According to r²SCAN+rVV10, a tantalum adatom on rhenium (0001) has a distance to the nearest Re atom (at its lowest site) of 2.48 Å, a height above the clean surface's outermost atom (at its lowest site) of 1.92 Å, a Bader charge (at its lowest site) of 0.61 e, a magnitude of its Hirshfeld spin moment (at its lowest site) of 0.00 μB and an energy in the hcp hollow less that in the fcc hollow of 0.004 eV.
At the PBEsol (partly with r²SCAN force constants) + T-matrix and Boltzmann transport level, Ga at the Sn position (Ga_Sn) in cassiterite (tin dioxide) (charge +1, no free-carrier scattering, averaged over directions) (remark: the same calculation in r2SCAN missed its lab check on dopants that give free carriers; the defect's scattering is probably a little low) shows a threshold defect concentration (lowering the lattice thermal conductivity at 300 K by 10%) of 1.8e+19 cm⁻³ and a threshold defect concentration (lowering the lattice thermal conductivity at 300 K by 50%) of 2.6e+20 cm⁻³.
At the r²SCAN level, an In atom (bonded to 5 O; 3.42 Å from the defect) at interstitial H (charge -1; as a hydroxyl; nearest metals Zn at 2.5 Å, Zn at 2.6 Å, Zn at 2.6 Å, In at 2.7 Å and In at 2.8 Å) in amorphous In-Zn oxide (In:Zn = 2:1) (remark: such values missed their lab check, which had only other elements; a learned potential made the glass; it may ionize in a larger cell; metals trap two of the electrons, and in HSE06 such forms are almost never as stable as charge +1) shows a quadrupole coupling C_Q of ¹¹⁵In of -214 MHz and a field-gradient asymmetry η of 0.25.
At the HISS level, a vacancy on the Si site with added H near the Si₄O₅N₂/Si(001) interface (3.4 Å into the Si from interface 1) (remark: one site in one model; a nearby site is lower; a lower state of another sort isn't counted; a broken-symmetry spin state; not checked against measurements) shows a passivation reaction energy (negative if exothermic) exchanging atoms with H2 molecules (Fermi level at mid-gap of Si) of -1.10 eV.
At the r²SCAN level, the vacancy–F complex (V_Ga–F_O) in monoclinic gallium oxide (on the Ga site with 4 O neighbours at a mean 1.84 Å and the O site with 3 Ga neighbours at a mean 1.91 Å, net spin 2 μB at charge 0 and 1 μB at charge -1) (remark: from an extrapolated curve; such values missed their lab check) shows a relaxation energy (charge 0, from the geometry of charge -1) of 0.73 eV and a Huang Rhys factor (charge 0, from the geometry of charge -1) of 18.
At the GGA-PBEsol level, the band of the antisymmetric Si-H stretch of SiH3 bonded to Si (2 modes per cell) at the reacting site after the step SiH3Cl(g) → SiH3* + Cl* (at the two atoms of one dimer (bare Si and bare Si)) on otherwise H-covered Si(001)-2×1 (2.4 nm² cell) (remark: not checked against measurements; the product may have lower forms) shows an infrared intensity (per cell, field normal to the surface) of 8.3 km/mol.
According to TASK, orthorhombic Ca₂Pt₂Cd [Immm] (remark: not checked against measurements) has a ballistic conductance per area (across the (001) plane) of 0.347 ×10¹⁵ S/m², a ballistic conductance per area (across the (100) plane) of 0.569 ×10¹⁵ S/m², a ballistic conductance per area (across the (010) plane) of 0.538 ×10¹⁵ S/m², a ballistic conductance per area (across the (110) plane) of 0.577 ×10¹⁵ S/m², a ballistic conductance per area (across the (101) plane) of 0.563 ×10¹⁵ S/m² and a ballistic conductance per area (across the (011) plane) of 0.494 ×10¹⁵ S/m².
According to r²SCAN+rVV10, polar o-Hf₀.₅Zr₀.₅O₂ with 6.25% of the cations replaced by Ag and 4.69% of the O sites left vacant as compensation (stress-free, one quasi-random Hf15Zr15Ag2O61 cell, single domain, axis 1 the long one and 3 along the polarization as counted from fluorite) (remark: not checked against measurements) has an elastic constant C44 of 67 GPa, an elastic constant C55 of 67 GPa and an elastic constant C66 of 88 GPa.